DFT results

ωB97M-V//r²SCAN+rVV10 gives trisilylamine adsorbed on hydroxylated wurtzite ZnO(10-10), with 3.0 terminal OH, 3.0 bridging OH and 3.0 H2O per nm² (coverage 0.75 per nm², intact) (remark: not checked against measurements; at best metastable, as a reacted form is lower in r2SCAN+rVV10) an adsorption energy (negative if bound) of -0.65 eV. transition-state theory on r²SCAN+rVV10 gives the reaction SiH3CH3(g) → SiH2CH3* + H* (dissociative adsorption; SiH2CH3 goes to the C atom and H to the Si atom) at the two atoms of one dimer (bare Si and bare C) on unpassivated, adsorbate-free Si(001) surface, 2×1 (2.36 nm² cell) (remark: this method missed its lab check on barriers) a log10 of the rate of crossing the barrier in s⁻¹ (from the gas at 1 Torr, per free site, 400 °C) of 3.6, a log10 of the rate of crossing the barrier in s⁻¹ (from the gas at 1 Torr, per free site, 600 °C) of 3.2, a log10 of the rate of crossing the barrier in s⁻¹ (from the gas at 1 Torr, per free site, 800 °C) of 3.0, a log10 of the rate of crossing the barrier in s⁻¹ (from the gas at 1 Torr, per free site, 1000 °C) of 2.9, a log10 of the rate constant of crossing the barrier in s⁻¹ (from the adsorbed state, 400 °C) of 11.1 and a log10 of the rate constant of crossing the barrier in s⁻¹ (from the adsorbed state, 600 °C) of 11.3. r²SCAN+rVV10 predicts that one He atom in TiO2 in the amorphous state (at one cell's lowest site, centred 2.41 Å from the nearest atom of the undisturbed glass, closest contact He to O 2.46 Å) (remark: not checked against measurements; a learned potential made the glass) has a solution energy (from the free gas, negative if bound) of 0.12 eV and a zero-point correction to the solution energy of 0.05 eV. HSE06-D3(BJ)//r²SCAN+rVV10 gives pyridine adsorbed on a-WO3 surface (4.1 OH nm⁻²) representing the native oxide of tungsten (1.46 nm² cell) (remark: not checked against measurements; one patch of a glass that a learned potential made) a molecular adsorption energy (negative if bound) of -1.22 eV. optB88-vdW//rev-vdW-DF2 gives the reaction Rh(Cp)* → Rh* + (Cp)* on Si-terminated MnP-type RhSi(011) (axes b < a < c) (remark: this method puts whole depositions too far uphill) a reaction energy (each species adsorbed separately) of 1.15 eV. ωB97M-V//r²SCAN+rVV10 predicts that the reaction O-H* + Ru(tmm)(CO)3 → O-Ru(CO)3(tmm·H)* (Ru(tmm)(CO)3 = tricarbonyl(trimethylenemethane)ruthenium) at a full inhibitor layer of aniline (bound by aniline → C6H6N* + H*; 1.4 per nm²) on dried a-SiO2 with strained, exposed Si sites and 1.4 free OH/nm² (1.45 nm² cell) (remark: not checked against measurements; a higher saddle may lie on the way; an unconfirmed saddle; one patch of a glass that a learned potential made; the slab has a lower form) has a transition-state energy (relative to the separated reactants) of 0.68 eV, an activation barrier (from the adsorbed state) of 1.38 eV and a shift of the transition-state energy by the inhibitor (inhibited less uninhibited surface, each at its best site) of 0.29 eV. LDA on PBEsol geometries predicts that a random distribution of Ti on the Si sublattice of titanium disilicide (Cmcm, No. 63) (3.0 per 100 lattice sites, or 5% of the Si sites) has a density of states at the Fermi level of 0.33 states/(eV atom). LC-ωPBE-D3(BJ)/SMD//B3LYP-D4 gives the aqueous cleavage of the Si-O bond of Si(OH)2(O⁻)-OSiH3 (a cluster model of SiO2 in an alkali) by acid hydrolysis with H3O⁺ (3 further explicit waters, etchant at 1 mol/L, associative path) (remark: this method missed its lab check) a Gibbs energy of the reactant complex relative to the separated reactants (25 °C) of -62.2 kJ/mol, a Gibbs energy of the first transition state relative to the separated reactants (Si-O forms, 25 °C) of -16.0 kJ/mol, a Gibbs energy of the first intermediate relative to the separated reactants (adduct, 25 °C) of -18.6 kJ/mol, a Gibbs energy of the second intermediate relative to the separated reactants (adduct, 25 °C) of 8.7 kJ/mol and a Gibbs energy of the product complex relative to the separated reactants (25 °C) of -47.8 kJ/mol. DFT-LDA gives layered hexagonal (held flat) Al0.75Sc0.25N with Be on 4.17% of the cation sites and O on 4.17% of the anion sites (stress-free, one quasi-random Al34Sc12Be2N46O2 cell) (remark: the same calculation in HSE06 missed its lab check) a computed band gap (counting any defect levels) of 1.81 eV. DFT-LDA predicts that wurtzite Al0.75Sc0.25N containing 8.33 at.% boron relative to total cations ((0001) film at 0% biaxial strain, one quasi-random Al32Sc12B4N48 cell) (remark: the same calculation in HSE06 missed its lab check) has a computed band gap (counting any defect levels) of 2.15 eV. RPBE gives tetragonal pentamolybdenum trisilicide (I4/mcm, No. 140) (remark: not checked against measurements) a product ρλ of resistivity and mean free path (constant mean free path, along a) of 15.5 ×10⁻¹⁶ Ω m², a product ρλ of resistivity and mean free path (constant mean free path, along c) of 17.4 ×10⁻¹⁶ Ω m² and a product ρλ of resistivity and mean free path (constant mean free path, averaged over directions) of 16.1 ×10⁻¹⁶ Ω m². r²SCAN with semicore states gives an O atom (bonded to 2 Ga and 2 Zn at 1.85 to 2.13 Å) in amorphous InGaZnO4 of low density (5.24 g/cm³) (defect-free, quenched sample 4) (remark: such values missed their lab check; a learned potential made the glass) a quadrupole coupling C_Q of ¹⁷O of 3.21 MHz. r2SCAN meta-GGA gives the threading edge (a-type) dislocation in AlN (P63mc) (Burgers vector 1/3⟨11-20⟩, line along [0001], glide plane (1-100), lowest core structure found, dipole array with cores 16 Å apart) (remark: not checked against measurements; depends a little on where the elastic correction puts the line) a core energy (core radius b, mean of two unlike cores) of 1.181 eV/Å. DFT-LDA predicts that rutile TiO2 ((100) film clamped to the lattice of RhO2, space group Pnn2, the ideal rutile cell's axes, single domain at 0 K and fixed strain) (remark: the same calculation in r2SCAN+rVV10 missed its lab check; the cell is polar, so this may be a frozen ferroelectric's response; undoped rutile TiO2 comes out much too soft) has a permittivity between fields of ±1 MV/cm (normal to the film) of 144, a polarization induced by 1 MV/cm (normal to the film) of 12.64 μC/cm² and an energy density stored at 1 MV/cm (normal to the film) of 6.42 J/cm³. transition-state theory on r²SCAN+rVV10 predicts that the reaction [Cl]* + Hf(NMe2)4 → NMe2* + [Cl]Hf(NMe2)3 (Hf(NMe2)4 = tetrakis(dimethylamido)hafnium) at a full inhibitor layer of trichloro(propyl)silane (bound by Si(nPr)Cl3 → SiC3H7Cl2* + Cl*; 2.0 per nm²) on pristine Cu(111) (1.48 nm² cell, gas at 10 Pa) (remark: not checked against measurements; from a constrained structure, not a true saddle; the separated products may be too high; with estimated vibrations) has a log10 of the net rate per site in s⁻¹, ignoring competing reactions (150 °C) of -9.8, a log10 of the net rate per site in s⁻¹, ignoring competing reactions (250 °C) of -8.9 and a log10 of the net rate per site in s⁻¹, ignoring competing reactions (350 °C) of -8.3. harmonic transition-state theory on rev-vdW-DF2 gives the elementary step CH3CCC(CH3)O* → CH3CCCCH3* + O* at the Al/Rh-terminated (110) surface of RhAl (remark: this method missed its lab check on barriers) a log10 of the forward rate constant in s⁻¹ (200 °C) of 2.2, a log10 of the forward rate constant in s⁻¹ (300 °C) of 4.0, a log10 of the forward rate constant in s⁻¹ (400 °C) of 5.3, a log10 of the backward rate constant in s⁻¹ (300 °C, per site at unit coverages) of 5.2 and a log10 of the reaction probability per collision from the gas (300 °C) of 0.0. ωB97M-V/SMD//B3LYP-D4 predicts that the second transition state in the aqueous cleavage of the Ge-H bond of Ge(GeH3)2F-H (a cluster model of germanium) by F⁻ (3 further explicit waters, etchant at 1 mol/L, associative path; at this point: Ge-H breaks and H transfer) has a Ge-H Wiberg bond order (bond to the leaving group) of 0.19, an intrinsic atomic orbital charge on the central Ge of 0.93 e and an intrinsic atomic orbital charge on the leaving H of -0.25 e. B2GP-PLYP-D3(BJ)//ωB97X-D3(BJ) gives the gas-phase electron-impact dissociative ionization C6F12O + e⁻ → F⁺ + CF3CF2C(O)C(CF3)2 + 2e⁻ (parent molecule: perfluoro(2-methyl-3-pentanone)) (remark: this method's mean absolute error is over its lab check's limit) a thermochemical threshold energy at 0 K of 21.74 eV. DD-r²SCAN gives fluorine replacing nitrogen in wurtzite gallium nitride (net spin 1 μB at charge +1 and 0 μB at charge 0) (remark: one charge is never the lowest (negative U); such values missed their lab check) a vertical photoionization energy (electron release from charge 0) of 2.24 eV and a vertical emission energy if radiative (hole capture at charge 0) of 1.45 eV. r2SCAN meta-GGA predicts that Ni segregated at the Σ5 (310)[001] symmetric tilt grain boundary in bcc Mo (one solute atom per 0.78 nm²) (remark: this method missed its lab check) has a segregation energy from a substitutional site in bulk Mo (negative if bound) (most stable site) of -0.75 eV. r²SCAN + Landauer transport predicts that the D513 Ni2Al3(11-20) / 7.4 O atoms per nm² / D513 Ni2Al3(11-20) junction (listed from the bottom up, close-packed rows parallel) (remark: this method missed its lab check on sharp joins of pure metals; an idealized interface; a lower structure may exist) has a specific resistance of 2.95 fΩ m², a mean electron reflection probability of 62.5 % and a Landauer conductance per area of 0.2118 ×10¹⁵ S/m². one-shot HSE06 on r²SCAN+rVV10 orbitals and geometries gives a free-standing (110) film of 6 cation layers cut from tetragonal (P42/nmc) ZrO2 (indexed on a 3.6 × 3.6 × 5.2 Å cell, with 1 HCl taken up on each face per 26 Å² cell) (remark: not checked against measurements; the film left that phase as it relaxed, and what it became depends on the search; sensitive to the arrangement of H; the k-mesh can miss a band edge) an ionisation energy (mean of both faces) of 8.57 eV, an electron affinity (mean of both faces) of 3.57 eV and a computed band gap (counting any surface states) of 5.00 eV. r²SCAN+rVV10 gives Hf(OtBu)4 adsorbed on hydroxylated α-Al2O3(0001), with 15.3 bridging OH per nm² (coverage 0.73 per nm², intact) a shortest nonbonded distance from adsorbate H to surface O of 2.42 Å and a largest change in Hf-O bond length on adsorption of 0.016 Å. HSE06 on r²SCAN+rVV10 geometries predicts that Pbcn-phase Hf0.5Zr0.5O2 with Zn substituting 3.12% of the cations, compensated by O vacancies at 1.56% of O sites (stress-free, one quasi-random Zr16Hf15ZnO63 cell) (remark: not checked against measurements) has an energy relative to the polar Pca21 phase of 38.9 meV per formula unit.